LDA gives SrLi4As2 (R-3m) an average electron effective mass of 0.38 m₀.
mBEEF predicts that La2CSe (P63/mmc) has an average electron effective mass of 0.36 m₀.
rVV10 predicts that YHBrI (P63mc) has an average electron effective mass of 0.86 m₀.
PBEsol predicts that La3Tl3Se2STe3 (Cm) (remark: doubtful) has an average electron effective mass of 1.08 m₀.